## orthorhombic nickel germanide (001)/hexagonal niobium nitride (101̄0) interface
r2SCAN+rVV10 results
ideal work of separation: 2.02 J/m^2
minimum atom–atom distance between film and substrate: 1.92 Å
Φ(NiGe) − Φ(NbN): -1.03 eV

## cubic LaMg(110)/cubic lanthanum aluminate (110) interface
r2SCAN+rVV10 results
minimum atom–atom distance between film and substrate: 2.09 Å
interfacial dipole energy: 0.06 eV

## SrZrₓHf₁₋ₓO₃ (x = 0.25)/potassium tantalate heterostructure, strained to SrZr₀.₂₅Hf₀.₇₅O₃ (001)
a dielectric-dependent hybrid + spin-orbit coupling results
Ev(SrZr₀.₂₅Hf₀.₇₅O₃) - Ev(KTaO₃): -0.510 eV
calculated bandgap of SrZr₀.₂₅Hf₀.₇₅O₃: 6.275 eV
calculated bandgap of KTaO₃: 3.557 eV

## GaAs₁₋ₓPₓ (x = 0.75)/InₓGa₁₋ₓP (x = 0.25) heterostructure, strained to AlP (001)
HSE06 + spin-orbit coupling results
Ec(In₀.₂₅Ga₀.₇₅P) - Ec(GaAs₀.₂₅P₀.₇₅): -0.045 eV
Ev(GaAs₀.₂₅P₀.₇₅) - Ev(In₀.₂₅Ga₀.₇₅P): 0.078 eV
calculated bandgap of GaAs₀.₂₅P₀.₇₅: 2.045 eV
calculated bandgap of In₀.₂₅Ga₀.₇₅P: 2.078 eV

## tetragonal iron platinum (100)/monoclinic InGa₃N₄(010) [wurtzite (11-20)] interface
r2SCAN+rVV10 results
remark: this method failed a lab check: work of separation
ideal work of separation: 2.54 J/m^2

## Fe(110) on SrO-ended SrTiO3(001) (cubic perovskite structure)
r2SCAN+rVV10 with HSE06 band edges results
n-type barrier height: 0.29 eV

## Sc₀.₅Si₀.₅O₁.₂₇N₀.₃₂/gallium nitride gate stack
r2SCAN with hybrid band edges results
remark: a learned potential made the glass; this method failed a lab check: barrier for electrons
electron barrier height: 2.401 eV

## α-Bi₂Ti₄O₁₁(201)/PuBr3-type dysprosium chloride (001) interface
r2SCAN+rVV10 results
ideal work of separation: 0.48 J/m^2
minimum atom–atom distance between film and substrate: 2.13 Å
interfacial dipole energy: -0.39 eV

## trigonal magnesium hydroxide (0001)/cubic titanium nitride (100) interface
r2SCAN+rVV10 results
remark: an idealized interface; this method failed its lab check
frozen-ion inverse interfacial capacitance: 3.0 m²/F
extra SiO₂-equivalent thickness with electronic screening only: 1.0 Å

## lanthanum on a gallium phosphide (001) substrate
r2SCAN with HSE06 band edges results
remark: this method failed a lab check: a barrier's change between two contacts on one III–V crystal; this method failed a lab check: a barrier's change between two nitrides or other such compounds on Si or Ge
n-type barrier height: 0.77 eV
p-type barrier height: 1.47 eV

## RhSn₂ on a silicon(111) substrate
r²SCAN results
interfacial energy γ: 0.57 J/m^2

## cuprite cuprous oxide (110)/cubic SrN₂O₆(110)
r2SCAN+rVV10 with HSE06 band edges results
Ev(Cu₂O) - Ev(SrN₂O₆): 3.95 eV
Ec(Cu₂O) - Ec(SrN₂O₆): 0.13 eV